Simulation summary

According to r2SCAN+rVV10, the band of the umbrella of SiH3 bonded to Si (one mode per cell) at the reacting site after the step Si2H6(g) → Si2H5* + H* (at the two atoms of one dimer (bare Si and bare Si)) on otherwise H-passivated Si(001)-(2×1) surface (2.4 nm² surface cell) (remark: not checked against measurements; the product may have lower forms) has an integrated IR absorption intensity per cell, polarised along the surface normal of 7.0 km/mol.